First-principles data

| Compound | Symmetry | System | Theory | Result | observed |
|---|---|---|---|---|---|
| LaBO3 | - | (010) film, about 8 Å thick, with S for the outermost O | DFT (PBEsol) | ionization potential 5.37 eV | - |
| CuPt-ordered GaP₀.₅As₀.₅(11-20) surface | R3m | thickness t = 3.9 Å | PBE+D3(BJ) | computed smallest direct gap 1.895 eV | GaP0.5As0.5 (alloy, F-43m): smallest direct gap 2.04 eV (polycrystal, 1e+17 carriers per cm³, 300 K, electroreflectance) |
| zirconium disulphide(100) surface | Pca2₁ | thickness t = 9.6 Å | DFT (PBEsol) | computed smallest direct gap 1.285 eV | - |
| Fe3NiP2 | Pmn21 | (100) surface, 3.5 Å film | r2SCAN meta-GGA | total magnetic moment per atom 1.31 μB/atom | - |